First-principles data

monoclinic HfO2 (space group P21/c), interstitial H, net spin 0 μB at charge +1 and 1 μB at charge 0, in a metastable form at charge 0 by DD-r2SCAN (remark: one charge is never the lowest (negative U); such values missed their lab check) → reorganization energy in charge state +1, from the optimized geometry of charge state 0 1.11 eV, Huang–Rhys S of the final charge state +1 after a vertical transition at the geometry of charge state 0 28, accepting-mode phonon energy ħΩ for charge state +1, along the +1/0 configuration coordinate 33 meV, accepting-mode phonon energy ħΩ for charge state 0, along the +1/0 configuration coordinate 31 meV